Calculated properties

Compound & Symmetry & Case & Functional & Result \\
\hline
NiIn$_2$GeO$_6$ & R3, #146 & - & r2SCAN+U & formation energy -1.74 eV/atom \\
Nb2FeC & R-3m & - & r2SCAN & volume 14.0 Å³/atom \\
Sc$_2$SnO$_5$ & P2$_1$/c, #14 & without spin polarization & r2SCAN+rVV10 & calculated band gap 4.22 eV \\
vanadium monoxide (VO) & Pbcm, #57 & - & r2SCAN+U & magnetic moment 0.00 μB/atom \\